{"compound": "AgGe2P3", "space_group": "Cm", "method": "AM05", "electronic DOS in a window of about ±0.4 eV centered on the Fermi energy [states/eV per atom]": 0.148}
{"compound": "ordered Ta0.5Nb0.5Co2Al3", "space_group": "I4/mmm", "system": "under biaxial strain of -1% in the (100) plane", "method": "optB88-vdW", "electronic DOS in a window of about ±0.4 eV centered on the Fermi energy [states/eV per atom]": 0.513}
{"compound": "Ti2VSi2", "space_group": "P4/mbm", "method": "DFT (PBEsol)", "electronic DOS in a window of about ±0.4 eV centered on the Fermi energy [states/eV per atom]": 0.616, "maximum zone-centre vibrational frequency of the computational cell [cm⁻¹]": 484.2}
{"compound": "Cu5Sn", "space_group": "P2/m", "method": "DFT (r2SCAN)", "electronic DOS in a window of about ±0.4 eV centered on the Fermi energy [states/eV per atom]": 0.267, "maximum zone-centre vibrational frequency of the computational cell [cm⁻¹]": 234.5}
{"compound": "HfZn", "space_group": "Pm-3m", "method": "DFT (r2SCAN)", "electronic DOS in a window of about ±0.4 eV centered on the Fermi energy [states/eV per atom]": 0.386, "maximum zone-centre vibrational frequency of the computational cell [cm⁻¹]": 217.6}
{"compound": "Ca10CuAg", "space_group": "I4/mmm", "system": "under biaxial strain of +2.4% in the (110) plane", "method": "rev-vdW-DF2", "electronic DOS in a window of about ±0.4 eV centered on the Fermi energy [states/eV per atom]": 1.102}
{"compound": "Mn2SnNi9", "space_group": "P-3m1", "method": "DFT (PBEsol)", "electronic DOS in a window of about ±0.4 eV centered on the Fermi energy [states/eV per atom]": 1.053, "spin polarization P close to the Fermi level [%]": 7.28, "G_Hill [GPa]": 92.51, "E_VRH [GPa]": 240.2, "second-order elastic constant C11 [GPa]": 346.3, "second-order elastic constant C12 [GPa]": 138.2}
{"compound": "Pt4ZnGa3Ge4", "space_group": "P-43m", "method": "hybrid DFT (HSE06)", "electronic DOS in a window of about ±0.4 eV centered on the Fermi energy [states/eV per atom]": 0.280}
{"compound": "ordered ZrHf1.5Ti0.5O", "space_group": "Imm2", "method": "DFT (PBEsol)", "electronic DOS in a window of about ±0.4 eV centered on the Fermi energy [states/eV per atom]": 0.518, "G_Hill [GPa]": 83.09, "E_VRH [GPa]": 210.1, "maximum zone-centre vibrational frequency of the computational cell [cm⁻¹]": 543.1, "mixing energy relative to ZrTi2O and ZrHf2O in the Cmmm structure [meV per atom]": 9.807, "Hill-averaged Poisson ratio": 0.264}
{"compound": "ordered Ba0.5Sr0.5PdSiGe2", "space_group": "Amm2", "method": "hybrid DFT (HSE06)", "electronic DOS in a window of about ±0.4 eV centered on the Fermi energy [states/eV per atom]": 0.308}
{"compound": "In3N2As", "space_group": "Cm", "method": "HSE12", "electronic DOS in a window of about ±0.4 eV centered on the Fermi energy [states/eV per atom]": 0.044}
{"compound": "Co5Al2In", "space_group": "I4/mmm", "method": "WC", "electronic DOS in a window of about ±0.4 eV centered on the Fermi energy [states/eV per atom]": 0.991, "spin polarization P close to the Fermi level [%]": -40.65, "max. atomic spin moment m_s [Bohr magnetons]": 1.784}
{"compound": "Sr2PdPtGe6", "space_group": "Amm2", "method": "DFT-LDA", "electronic DOS in a window of about ±0.4 eV centered on the Fermi energy [states/eV per atom]": 0.321, "mixing energy relative to SrPdGe3 and SrPtGe3 in the I4mm structure [meV per atom]": 1.165}
{"compound": "Sr2IrPtN2", "space_group": "Pmmm", "method": "DFT (r2SCAN)", "electronic DOS in a window of about ±0.4 eV centered on the Fermi energy [states/eV per atom]": 0.281}
{"compound": "Li2La4Pd3Pt3", "space_group": "I4/mmm", "method": "HSEsol", "electronic DOS in a window of about ±0.4 eV centered on the Fermi energy [states/eV per atom]": 0.339}
{"compound": "Ir2AgAuSn8", "space_group": "I4/mmm", "system": "[001], [100] shear strain component = +6.75%", "method": "DFT (r2SCAN)", "electronic DOS in a window of about ±0.4 eV centered on the Fermi energy [states/eV per atom]": 0.397, "strain energy per atom [meV per atom]": 7.815, "shear stress [GPa]": 1.511}